DFT results

Within HSE06 ΔSCF on r²SCAN geometries, an O atom (neighbours Ga at 1.85 Å (which has 4 O), Zn at 2.00 Å (4 O), In at 2.11 Å (5 O)) in InGaZnO4 in a low-density amorphous state at 4.75 g/cm³ (defect-free, melt-quenched sample 1) (remark: not checked against measurements; a learned potential made the glass) is found to have a core-level O 1s binding-energy shift (relative to its element's mean in the defect-free film) of -0.12 eV.
Randomly placed Mo atoms on Al sites in Mo3Al in Pm-3n (3.1 per 100 lattice sites, or 12% of the Al sites) was studied in r²SCAN on PBEsol geometries, where its density of states at the Fermi level equals 0.46 states/(eV atom).